AlB5N4Sb2 [Cm]; DFT-PBEsol; E_form: -0.3 eV/atom
K₂CdF₂Cl₂ [P4/mmm, tetragonal]; r²SCAN+D3(BJ); electron band mass: 0.50 m_e
TiMo₂WTe₈ [Pmm2, orthorhombic]; DFT-PBE; density of states N(E) averaged over approximately EF ± 0.4 eV: 0.403 states/eV per atom
rock-salt hafnium(IV) carbide [Fm3̄m, cubic], (110) in-plane biaxial strain of +1.5%; MACE-MPA-0 (machine-learned potential) (remark: without LO-TO splitting); maximum zone-center phonon frequency (no LO-TO splitting): 372 cm^-1
ordered CaHf₀.₅Zr₀.₅O₃ [P4/mmm, tetragonal]; MACE-MPA-0 (machine-learned potential); E_form: -3.3 eV/atom
Sn3SSe2 [P-3m1]; DFT-PBE; computed VBM–CBM gap: 0.0 eV
ordered Sc₀.₅Al₀.₅N [P3m1, trigonal], (0001) in-plane biaxial strain of -1.5%; DFT-r2SCAN; mean atomic volume: 12 Å³ per atom
NaLiS2 [P3m1], +0.5% biaxial strain in the (0001) plane; PBEsol+D3; total energy per atom referenced to zero strain: 0.251 meV atom⁻¹; mean biaxial stress (tension positive): 0.425 GPa
AlBNP [P6̄m2, hexagonal], -4.5% axial strain in the [112̄0] direction; PBE+D3(BJ); mean lateral strain ε_lat: 0.690 %
Hf2ZrGeO8 [I-42m]; DFT-PBE (remark: doubtful: it includes the strain energy of another functional's geometry); E_form: -3.0 eV/atom
GaAlNAs [P3m1, trigonal], -1.5% axial strain in the [0001] direction; PET-OMat-S (machine-learned potential); total energy per atom referenced to zero strain: 1.887 meV atom⁻¹; σ (uniaxial, tension positive): -2.483 GPa
GeCrO3 [P-1]; PBE+U; mean atomic volume: 11 Å³ per atom